First-principles data

Formula & Space group & Case & Method & Remark & VBM depth below vacuum [eV] \\
\hline
(110) B4CO4 surface & I-4 & 16.1 Å thick & HISS & - & 8.59 \\
MgBi2O6 & P42/mnm & (001) surface, 4.9 Å film & PBEsol & - & 6.61 \\
Cs2NaTiCl6 & Fm-3m & (110) surface, 14.6 Å film & HSE06 & - & 5.90 \\
(11-20) BeCd4SSe4 surface & R3m & 6.2 Å thick & HSE06 & - & 6.26 \\
In4GaAs5 & I-4 & (100) surface, 9.5 Å film & r2SCAN & - & 4.79 \\
(100) MgZn2S2Se surface & Imm2 & 9.7 Å thick & HSE06 & - & 6.56 \\
BiSb3Se4Te2 & Cm & sheet, 2 layers & r2SCAN+rVV10 & doubtful & 5.55 \\
(100) Bi2O2S surface & Pnnm & 5.7 Å thick & r2SCAN+rVV10 & - & 5.41 \\
(100) CaO2 surface & Pna21 & 14.0 Å thick & SCAN & - & 4.30 \\
Pb2SnSTe2 & P3m1 & (11-20) surface, 11.0 Å film & MS1 & - & 4.65 \\
(001) BaCaPb surface & Pnma & 9.6 Å thick & r2SCAN & - & 2.37 \\
(11-20) CaHgBr2 surface & R-3m & 14.5 Å thick & PBEsol & - & 4.80 \\